Simulation summary

formula & symmetry & case & functional & remark & result \\
\hline
gas-phase reaction HfF4 → HfF3 + F & - & - & a collision-limit estimate on r²SCAN-D4//PBE0-D3(BJ) & not checked against measurements & common logarithm of an upper bound on the high-pressure-limit rate constant in s⁻¹ at 200 °C -55.4; common logarithm of an upper bound on the high-pressure-limit rate constant in s⁻¹ at 300 °C -42.7; common logarithm of an upper bound on the high-pressure-limit rate constant in s⁻¹ at 400 °C -33.8 \\
α-cristobalite SiO₂(101) with 4.9 ≡Si-OH per nm² (one OH per surface Si bearing it) & - & etch step (*NH)2(*O)SiF + H(g) → (*NH)(*O)SiHF + *NH• (H• breaking the Si-N back bond, from the Si side; NH in place of two of the site's O neighbours), 1.63 nm² surface cell & r²SCAN+rVV10 & this method missed its lab check on barriers; semilocal DFT tends to lower or remove radicals' barriers; the product is barely a minimum & energy barrier for the back reaction 0.02 eV \\
gas-phase dissociation Ge(OEt)2⁺ (rearranged) → Ge(OEt)⁺ + OEt & - & - & ωB97M-V//ωB97X-D3(BJ) & not checked against measurements; a structure keeps a stray imaginary mode & dissociation energy (T = 0 K) 1.64 eV \\
pre-reaction complex of the gas-phase silylation ScCl₃ + SiHCl₃ → Sc(SiCl₃)Cl₂ + HCl & - & singlet state & PBE0-D3(BJ)//ωB97X-D3(BJ) & not checked against measurements & relative enthalpy ΔH at 298 K (isolated reactants taken as zero) -59.1 kJ/mol \\
further N atom added to Ru(0001) with an existing N coverage of 5.9 atoms nm⁻² & - & surface cell area 1.02 nm² & RPBE//rev-vdW-DF2 & the same calculation in rev-vdW-DF2 missed its lab check on clean surfaces & formation energy referenced to gas-phase NH₃ and H₂ 1.10 eV; coverage-induced change in adsorption energy from the clean surface (positive if weaker) 1.04 eV \\
chlorine on the Al sublattice at the Σ3 (112)[11̄0] symmetric tilt grain boundary in RuAl with the CsCl structure & - & solute concentration per unit boundary area: 1.15 nm⁻² & RPBE & not checked against measurements & segregation energy from the same sort of site in bulk RuAl (negative if bound) at the most stable site -0.93 eV \\
•N≡Ga3 center near the Si₃N₄ interface with polar GaN surfaces & - & 0.8 Å into the GaN from interface 2, the N face, (000-1), of GaN against Si3N4, total charge 0, reaction: N• + H2 → N-H + H & LC-ωPBE & one path at one site in one model; the released atom ends up bonded, not free; the reactants have a lower arrangement; not checked against measurements & barrier for the forward reaction 0.19 eV \\
gas-phase reaction POCl3 + H2O → POCl2(OH) + HCl & - & - & ωB97M(2)//PBE0-D3(BJ) & not checked against measurements; the barrier from the reactants' complex may be much higher & one-step enthalpic barrier at 298 K, measured from the isolated reactants 157.9 kJ/mol \\
amorphous InGaZnO4 (cooled at 270 K/ps) & - & O atom (bonded to 1 In and 2 Ga; 3.23 Å from the defect) at an O vacancy (charge 0; the missing O was bonded to 1 Ga and 2 Zn; nearest metals Ga at 1.5 Å, Zn at 1.7 Å, Zn at 1.9 Å, Ga at 2.7 Å and Ga at 2.7 Å) & r2SCAN meta-GGA & such values missed their lab check; a learned potential made the glass; includes a lasting rearrangement of the glass & ¹⁷O NMR quadrupolar coupling parameter C_Q 3.28 MHz; η (EFG) 0.66 \\
c-Si & - & Mn at an interstitial site, charge 0, spin 3/2, about C3v symmetry, nucleus: Si with 4 Si at 2.32 to 2.35 Å, 4.8 Å from the atom with the most spin & DD-PBE0 on HSE06 geometries & the isotropic part lacks core polarization & isotropic hyperfine constant a(²⁹Si) -8.10 MHz; anisotropic HF interaction constant b for ²⁹Si (defined by A∥ = a + 2b) -1.18 MHz \\
gaseous TeI & - & name: tellurium monoiodide & ωB97X-D3(BJ) & - & Te partial atomic charge (Hirshfeld) 0.04 e; I partial atomic charge (Hirshfeld) -0.04 e; Te Hirshfeld spin population 0.86; I Hirshfeld spin population 0.14 \\
Co-decorated Σ13 [001](510) symmetrical tilt boundary in fcc copper & - & Cu-site substitution, solute areal density 1.02 nm⁻² & PBEsol + Landauer transport & the same calculation in r2SCAN missed its lab check on pure metals' clean boundaries; the functionals differ widely on the added resistance; what a magnetic solute adds depends strongly on the functional; may not be converged & spin-resolved specific resistance (spin up) 0.235 fΩ m²; RA_↓ 0.505 fΩ m² \\
molybdenum adatom on gold (100) & - & - & transition-state theory on PBEsol with r²SCAN+rVV10's prefactor & the same calculation in r2SCAN+rVV10 missed its lab check on barriers; the adatom is metastable, as it's lower once it enters or rearranges the surface; functionals disagree on its spin; the prefactor is assumed, and may be tenfold off; only a scale, as the barrier is under 3 kT & exchange rate per path with a surface atom at 250 °C 2e+11 s⁻¹; exchange rate per path with a surface atom at 400 °C 3.8e+11 s⁻¹ \\
gaseous CoF2(NH2) & - & name: amidodifluorocobalt & ωB97M-V//ωB97X-D3(BJ) & not checked against measurements & IE_v 10.49 eV; vertical EA 2.50 eV \\
B32 NaTl & - & structure optimized with r2SCAN & PBEsol + Boltzmann transport with a constant mean free path & the same calculation in r2SCAN missed its lab check; the lattice has imaginary phonons at 295 K in one or more functionals & Hall carrier concentration nH at 295 K (from the magnitude of the mean RH) 0.926 ×10²² cm⁻³; carrier Hall mobility normalised to a mean free path of 1 nm at 295 K 2.98 cm2/V·s \\
the aqueous cleavage of the Si-Ge bond of SiH2(GeH3)-GeH3 (a cluster model of SiGe) by HF & - & 3 further explicit waters, etchant at 1 mol/L, an alternative to the lowest path found, associative path & PBE0-D3(BJ)/SMD//B3LYP-D4 & this method missed its lab check; ωB97M-V's barriers for Ge and SiGe are far above those from measured etch rates & free energy of activation ΔG_act (25 °C, max. rise from reactants or any prior minimum) 101.7 kJ/mol \\
a-Ta₂O₅ with a surface OH coverage of 4.7 per nm² & - & reaction MoCl5 → MoCl4* + Cl* at a full inhibitor layer of (dimethylamino)trimethylsilane (bound by SiMe3(NMe2) + H* → SiC3H9* + C2H7N; 3.9 per nm²), less one molecule per cell,, surface cell area 1.27 nm², p = 10 Pa & transition-state theory on r²SCAN+rVV10 & not checked against measurements; a higher saddle may lie on the way; an unconfirmed saddle; one patch of a glass that a learned potential made; the slab has a lower form; with estimated vibrations & Arrhenius activation energy of the reaction from the adsorbed state at 400 °C 0.69 eV; log10 of the attempt frequency for reaction from the adsorbed state in s⁻¹ at 400 °C 12.8; log k (base 10, k in s⁻¹) for the surface reaction from the adsorbed state at 400 °C 7.7; log10 of forward reaction events per site per second at 400 °C, disregarding the reverse reaction -1.9 \\
bare (001) face of TiSi₂ in the C54 structure (Strukturbericht notation) & - & reaction Mo(NMe2)4 → C8H23MoN4* + H* (by C-H scission; Mo(NMe2)4 = tetrakis(dimethylamido)molybdenum), 1.57 nm² supercell & r²SCAN+rVV10 & other bonds change too; the slab has a lower form & C–H separation at the saddle point for the bond that breaks 1.56 Å; lower bound on the imaginary frequency of the transition state 906 1/cm; zero-point vibrational energy (ZPVE) correction to the transition-state energy vs separated reactants -0.05 eV \\
Ru_6/α-MoO₃(010) (clean surface) & - & most stable configuration found, no reaction with the surface & HSE06+D3(BJ)//r²SCAN+rVV10 & the same calculation in r2SCAN+rVV10 missed its lab check; the program warned about an electronic state & energy released per atom when isolated adatoms aggregate into the cluster (positive if exothermic) 0.50 eV; mean adsorption energy per atom relative to free atoms (positive = exothermic) 3.71 eV; reaction energy for dissociation into adsorbed fragments of 4 and 2 atoms 0.25 eV \\
vapor-phase conversion of Co(CO)₃ into CoH₂(CO)₃ via H₂ oxidative addition & - & - & PW6B95-D3(BJ)//ωB97X-D3(BJ) & the same calculation in ωB97M-V missed its lab check on transition metals' reaction enthalpies; a species has a lower, rearranged form; the path may end in a higher isomer of the product & ΔH_rxn at 298 K 23.0 kJ/mol \\
tetragonal P42/nmc ZrO₂ with Sc substituting 12.5% of the cation sites and charge-compensating vacancies on 3.12% of the O sites & - & fully relaxed, single Zr₂₈Sc₄O₆₂ SQS & HSE06 hybrid DFT & the same calculation in r2SCAN+rVV10 missed its lab check & mean static relative permittivity at constant strain 35.3; lowest eigenvalue of the clamped static dielectric tensor 21.8; second-largest principal static permittivity at constant strain 38.1; largest eigenvalue of the static dielectric tensor at fixed strain 45.9 \\
wurtzite GaN & P63mc & F on N's site next to Li on Ga's site, in its lowest form at each charge & HSEsol & not checked against measurements & Ω_rel at q = 0 3.8 Å3; slope of the defect formation energy versus biaxial strain in the (001) plane (tensile positive) for charge state 0 -87 meV/%; strain sensitivity of the defect formation energy under [100] uniaxial tensile stress, signed minimum over orientations (q = 0) -29 meV/%; highest slope of formation energy vs. tensile strain among defect orientations, uniaxial stress along [100], charge 0 -29 meV/% \\
Σ5 (001) twist grain boundary in rock-salt TiC & - & - & r²SCAN + Landauer transport & this method missed its lab check on pure metals' clean boundaries & areal resistance 39.4 fΩ m²; mean electron reflectivity 92.3 %; Landauer–Büttiker conductance per unit area 0.02339 ×10¹⁵ S/m² \\
gas-phase dissociation MgH(NHMe)⁻ → Mg(NHMe) + H⁻ & - & - & ωB97M-V//ωB97X-D3(BJ) & not checked against measurements & dissociation energy (T = 0 K) 2.39 eV \\